When rhombohedral LiNi2AtO6 (#146) is calculated with r2SCAN+U, the electron effective mass m* is 0.61 mₑ.

When rhombohedral CsRhS2 (#166) is calculated with r²SCAN, the NN Rh–S separation is 2.43 Å and the NN Cs–S separation is 3.37 Å.

When tetragonal V5GaB2 (#140) is calculated with r²SCAN, the E_f is -0.56 eV per atom.

When SrPuI6 (C2/c) is calculated with r2SCAN+rVV10, the NN Pu–I separation is 2.99 Å and the NN Sr–I separation is 3.25 Å.